Computed values

According to rev-vdW-DF2//r2SCAN+rVV10, O-covered Al(110) at a coverage of 17.8 O atoms/nm², starting from the clean surface (lateral cell area of 0.90 nm²) (remark: a rebuilt layer, which a real surface needn't reach; r2SCAN+rVV10 missed its lab check on level shifts) has a work function Φ of 4.40 eV and a work-function difference, modified minus unmodified surface of 0.14 eV. According to LAK on r2SCAN geometries, a Zn atom (bonded to 4 O at 1.90 to 2.07 Å) in amorphous indium gallium zinc oxide with an atomic ratio of In:Ga:Zn = 2:1:2 (defect-free, melt-quenched sample 4) (remark: such values missed their lab check; a learned potential made the glass) has a ⁶⁷Zn quadrupolar coupling constant C_Q of -24.0 MHz. At the HSE06-D3//r2SCAN+rVV10 level, the SOCl2 adsorption complex on OH-covered amorphous SiO2, with 4.1 OH groups/nm² (0.69 intact molecules per nm²) (remark: the same calculation in r2SCAN+rVV10 missed its lab check; one small patch, and a learned potential made the glass; the surface is metastable, as it has a lower form) shows an electronic adsorption energy ΔE_ads, exothermic negative of -0.82 eV. At the rev-vdW-DF2 level, acetylacetonate release AlH2(acac)* → AlH2* + acac* on ruthenium (0001) (acac: acetylacetonate) shows an Al-O bond length in the transition state (breaking bond) of 2.43 Å, a TS imaginary mode frequency with a frozen slab (absolute value) of 135 1/cm, a q_Bader(ads) at the TS of -0.15 e and a zero-point vibrational energy correction to the forward reaction barrier of -0.12 eV. According to hybrid DFT (HSE06), C on Si's site next to a vacancy of Si in diamond cubic Si [Fd-3m] (charge -1, spin 1/2, about Cs symmetry, nucleus: C with 3 Si at 1.86 Å, part of the defect, 4.35 Å from the atom with the most spin) has a ¹³C hyperfine tensor eigenvalue with the smallest absolute value of 2.48 MHz, a middle principal component of the carbon-13 HFC tensor (ordered by magnitude) of 2.48 MHz, an A(¹³C) principal value (largest in magnitude) of 8.13 MHz and a core-polarization contribution to the ¹³C isotropic hyperfine coupling constant of -2.04 MHz. At the r2SCAN on r2SCAN+rVV10 geometries level, one Kr atom in HfSiO4 (amorphous) (lowest-energy solute site in one amorphous cell, centred 3.24 Å from the nearest atom of the solute-free host, minimum solute–host separation r(Kr–O) = 3.31 Å) (remark: not checked against measurements; a learned potential made the glass) shows a solution energy E_sol (gas-phase reference, negative = bound) of -0.12 eV. At the DFT (r2SCAN) level, 3.0×10²¹ cm⁻³ N-doped SiC (polytype 4H, P63mc, C-site dopant fraction 6.25%) (periodic array of neutral dopants, site beside 4 Si (quasi-cubic), at the undoped r2SCAN lattice, site symmetry 3m) (remark: the same calculation in HSE06 missed its lab check; another form is close in energy, and other methods may prefer it) shows a spin–orbit coupling (SOC) correction to the optical mass for rigid-band filling of the pure host to the same electron density of 0.0 %. At the r2SCAN+rVV10 level, one Zn atom on free-standing monolayer 1H-MoS2 with three empty S columns about one ring (where it lands) shows a net Bader charge of Zn of 0.13 e, a Hirshfeld-partitioned spin magnetization on Zn of 0.00 Bohr magnetons, a net spin moment of 0 Bohr magnetons and a shortest zinc–molybdenum distance of 2.56 Å. According to scalar-relativistic LDA, the isolated neutral In–W diatomic system (lowest-energy state found, with respect to the isolated atoms) (remark: not checked against measurements; lacks spin-orbit coupling, which matters here) has a V(r = 1.1 Å) of 172.4 eV, a V(r = 1.2 Å) of 112.6 eV, a V(r = 1.3 Å) of 74.06 eV, a V(r = 1.4 Å) of 48.31 eV, a V(r = 1.5 Å) of 31.31 eV and a V(r = 1.6 Å) of 20.08 eV. At the r2SCAN-D4//ωB97X-D3(BJ) level, the gas-phase dissociative ionization e⁻ + SnH3(OMe) → SnH2(OMe)⁺ + H + 2 e⁻ (remark: not checked against measurements) shows a thermochemical reaction threshold ΔE(0 K) of 10.39 eV. According to DD-r2SCAN, interstitial zirconium in m-zirconium oxide (ground-state structure at each charge state q) (remark: the supercell may bias an open shell's anisotropy; not checked against measurements) has a lowest eigenvalue of the elastic dipole tensor in charge state +3, with the Fermi level at the VBM (positive for lattice expansion) of 13.1 eV, an elastic dipole tensor, middle principal component, q = +3, EF at VBM, positive if the defect expands the lattice of 25.9 eV and an elastic dipole tensor, max. principal value (q = +3, EF at VBM, > 0 for expansion) of 29.6 eV. At the B3LYP-D4/C-PCM level, the first transition state in the aqueous cleavage of the Si-Ge bond of SiH(GeH3)(OH)-GeH3 (a cluster model of SiGe) by HF2⁻ (3 further explicit waters, etchant at 1 mol/L, associative path; at this point: Si-F forms) shows a Si–Ge(leaving group) distance of 2.401 Å, an absolute value of the imaginary frequency of 100 1/cm, a r(Si–F, forming) of 2.130 Å and an entering group–reaction centre–leaving group angle of 82 deg. At the r2SCAN+rVV10 level, Co_Pt in free-standing monolayer 1T-PtS2 (remark: such values missed their lab check) shows an ε(+/0) − Ev of -0.35 eV, an Ec − ε(+/0) of 2.41 eV, a vacuum-referenced (+1/0) charge transition level of -7.03 eV, an ε(0/-) − Ev of 0.95 eV, an Ec − ε(0/-) of 1.11 eV and a vacuum-referenced (0/-1) charge transition level of -5.73 eV. At the CCSD(T)//ωB97X-D3(BJ) level, gaseous MoMe3 (name: trimethylmolybdenum) (remark: not checked against measurements; a ground state's spin is unsure) shows an adiabatic electron affinity (AEA) of 0.45 eV and a VDE (anion) of 1.31 eV. At the r2SCAN+rVV10//rev-vdW-DF2 level, CH3O* → CH3* + O* on Mo(321) (remark: the same calculation in rev-vdW-DF2 missed its lab check) shows a barrier height from the adsorbed reactant to the transition state of 1.45 eV. At the DFT-PBEsol level, La–Sc co-doped polar o-phase HfO2 (Pca2_1) with La on 6.25% and Sc on 6.25% of cation sites, compensated by vacancies on 3.12% of O sites (zero external stress, one Hf28La2Sc2O62 SQS supercell, one domain, index 1 for the long axis and 3 for the polar axis, pointing along P relative to fluorite) (remark: not checked against measurements) shows a stiffness coefficient C44 of 81 GPa, a stiffness coefficient C55 of 72 GPa and a stiffness coefficient C66 of 104 GPa. According to DD-PBE0 on HSE06 geometries, iron in an interstitial position in zinc-blende SiGe (an ordered alloy, charge 0, spin 1, about Td symmetry, nucleus: Si with 4 Ge at 2.39 to 2.40 Å, 4.61 Å from the atom with the most spin, mean of 12 alike) has a Voronoi spin population of the atom of 0.003 electrons. According to detailed balance with unit sticking on RPBE//rev-vdW-DF2, CH3NH2 on Al/Rh-terminated RhAl(110) (remark: the same calculation in rev-vdW-DF2 missed its lab check on binding energies) has a log10 of the desorption rate constant in s⁻¹ at 200 °C of 12.2, a log10 of the desorption rate constant in s⁻¹ at 300 °C of 12.9 and a log10 of the desorption rate constant in s⁻¹ at 400 °C of 13.3. At the rev-vdW-DF2 level, adsorbed WHOF3 on W(110) (remark: some starts fell apart, so it may be short-lived) shows a Bader charge on the adsorbate (net) of -1.58 e, a ΔΦ_ads at an area of 1.14 nm² per adsorbate of 0.51 eV and a highest harmonic wavenumber of the adsorbate of 1439 1/cm. According to HSE06 ΔSCF on r2SCAN geometries, Ga-Zn-O in the amorphous phase (Ga:Zn at. ratio 5:1) (defect-free, melt-quenched sample 2) (remark: such values missed their lab check; a learned potential made the glass) has a change in the average O 1s − Ga 2p binding energy difference relative to crystalline β-Ga2O3 of -0.05 eV and a change in mean BE(O 1s) − mean BE(Zn 2p) vs. crystalline ZnO of 0.08 eV. At the ωB97M-V/SMD//B3LYP-D4 level, the second intermediate in the aqueous cleavage of the Si-O bond of C6H18O3Si3 (SMILES C[Si]1(C)O[Si](C)(C)[O:2][Si:1](C)(C)O1, between its mapped atoms) by acid hydrolysis with H3O⁺ (3 further explicit waters, etchant at 1 mol/L, associative path; at this point: adduct) shows a Wiberg index of the scissile Si–O bond to the leaving group of 0.32, a central Si atomic charge (IAO) of 1.64 e and a q_IAO(leaving O) of -0.84 e. According to HSE06 on r2SCAN geometries, slip by [001] on (110) in GeO2 [P42/mnm] (between atomic planes 0.70 Å apart) (remark: not checked against measurements) has an unstable stacking-fault energy, also relaxed sideways of 1913 mJ/m². At the DFT (r2SCAN) level, a Zn atom (neighbours O at 1.87, 1.92 and 1.95 Å; nearest metal Zn at 2.86 Å; 2.2 Å from the defect) at an O vacancy (charge +1; the missing O was bonded to 1 Ga and 3 Zn; nearest metals Zn at 1.7 Å, Zn at 1.9 Å, Zn at 2.2 Å, Zn at 2.9 Å and Ga at 2.9 Å) in amorphous indium gallium zinc oxide with an atomic ratio of In:Ga:Zn = 1:3:6 (remark: not checked against measurements; a learned potential made the glass; the isotropic part lacks core polarization; this form is never the stable one in HSE06) shows a ⁶⁷Zn isotropic hf coupling of 82.0 MHz, a ⁶⁷Zn hyperfine tensor eigenvalue closest to zero of 72.0 MHz, a ⁶⁷Zn HFC tensor principal value of intermediate magnitude of 76.0 MHz and a zinc-67 principal hyperfine parameter A of largest magnitude of 97.0 MHz. At the RPBE//r2SCAN+rVV10 level, a neutral C atom on Si's site in clean Si(001)-(2×1) surface (2.36 nm² slab cell) (remark: r2SCAN+rVV10 missed its lab check) shows an E_seg, 9th → 6th layer (negative if favorable) of -0.05 eV.